First-principles data

Q: What does SCAN give for HfRu4Ge3 (Pmmm)?
A: The average DOS within approximately ±0.2 eV of the Fermi level is 0.190 states/eV per atom.

Q: What does LDA give for VRh6In (P4/mmm)?
A: The average DOS within approximately ±0.2 eV of the Fermi level is 1.023 states/eV per atom.

Q: What does r²SCAN give for NbCrP (P-62m)?
A: The average DOS within approximately ±0.2 eV of the Fermi level is 0.656 states/eV per atom and the max. atomic spin moment m_s is 0.000 μB.

Q: What does PBEsol give for D0a TaNi3 (ε = +2% along [100], all other strain components zero)?
A: The average DOS within approximately ±0.2 eV of the Fermi level is 0.620 states/eV per atom, the strain energy per atom is 5.602 meV per atom and the axial stress under uniaxial loading (tensile positive) is 7.602 GPa.

Task: estimate the PBEsol result for IrAl2 (Fm-3m) (uniaxial [111] strain of +1%).
Answer: average DOS within approximately ±0.2 eV of the Fermi level 0.423 states/eV per atom, Fermi velocity averaged over the Fermi surface 8.405 10⁵ m/s, strain energy per atom 0.649 meV per atom and axial stress under uniaxial loading (tensile positive) 1.302 GPa

Q: What does r²SCAN give for NbWMo2Rh2 (Imm2)?
A: The average DOS within approximately ±0.2 eV of the Fermi level is 0.830 states/eV per atom.

Task: estimate the TM result for ordered Nb2W2.5Mo0.5 (P4/mmm).
Answer: average DOS within approximately ±0.2 eV of the Fermi level 0.517 states/eV per atom

Q: What does r2SCAN+rVV10 give for CaCu2As2 (P4/nmm)?
A: The average DOS within approximately ±0.2 eV of the Fermi level is 0.278 states/eV per atom.

Task: estimate the LDA result for TiPdGe (P-62m) (uniaxial [1-100] strain of -1%).
Answer: average DOS within approximately ±0.2 eV of the Fermi level 0.574 states/eV per atom

Task: estimate the PBEsol result for a 2D sheet of TaS2 (-2.4% in-plane uniaxial strain perpendicular to the shortest lattice vector).
Answer: average DOS within approximately ±0.2 eV of the Fermi level 0.734 states/eV per atom, strain energy per atom 6.110 meV per atom and uniaxial membrane stress (negative in compression) -2.561 N/m

Q: What does AM05 give for FeBiO (R-3m)?
A: The average DOS within approximately ±0.2 eV of the Fermi level is 0.647 states/eV per atom and the max. atomic spin moment m_s is 3.545 μB.

Q: What does LDA give for Tl2LiMnH6 (P-3m1) (fixed Cs2LiMnH6 cell)?
A: The average DOS within approximately ±0.2 eV of the Fermi level is 0.384 states/eV per atom, the spin polarisation in the vicinity of the Fermi level is -88.16 %, the max. atomic spin moment m_s is 1.771 μB and the orbital magnetic moment of the most magnetic element is 0.011 μB.

Q: What does WC give for Cr2N (P42/mnm)?
A: The average DOS within approximately ±0.2 eV of the Fermi level is 1.214 states/eV per atom.

Task: estimate the MS-PBEl result for Fe2InS2 (I4/mmm).
Answer: average DOS within approximately ±0.2 eV of the Fermi level 0.365 states/eV per atom

Task: estimate the HSE06 result for Hf3TaSn2 (P-3m1).
Answer: average DOS within approximately ±0.2 eV of the Fermi level 0.335 states/eV per atom

Q: What does PBEsol give for LaAg4Al2 (I4/mmm) (fixed LaPd4Al2 cell)?
A: The average DOS within approximately ±0.2 eV of the Fermi level is 0.397 states/eV per atom.